With DFT-PBEsol, we obtain for Co substituting for Pt (next to 4 Pt and 8 W) in WPt (Amm2) (1 in 18) an electronic DOS in a window of about ±0.4 eV centered on the Fermi energy of 0.627 states/eV per atom. Calculations on a neutral Sn interstitial in Ag6InSn (P-6m2) (24-atom cell) with DFT-PBEsol (remark: doubtful) yield an electronic DOS in a window of about ±0.4 eV centered on the Fermi energy of 0.267 states/eV per atom. With r2SCAN+SOC, we obtain for As substituting for P in Zr5Sn3P (P63/mcm) (1 in 4) an electronic DOS in a window of about ±0.4 eV centered on the Fermi energy of 0.485 states/eV per atom. With TM, we obtain for an indium substitutional on titanium in orthorhombic TiMnAgS4 (Imma, no. 74) (1 in every 4 substituted) an electronic DOS in a window of about ±0.4 eV centered on the Fermi energy of 0.407 states/eV per atom, a M_tot per cell of 0.050 μ_B and a maximum spin magnetic moment on a single atom of 3.103 μ_B.